## Ge(HO2)3(OH)3²⁻ ion in water solution, octahedral, singlet, ligand bound by 3 O, protonated at O ×3; ligand, in any protonation state: peroxide
ωB97M-V/SMD//B3LYP-D4 with no outer waters results
intrinsic atomic orbital charge on Ge: 1.62 e
mean intrinsic atomic orbital charge per HO2 ligand: -0.68 e
mean intrinsic atomic orbital charge per hydroxide ligand: -0.53 e
intrinsic atomic orbital charge on the most positive H: 0.387 e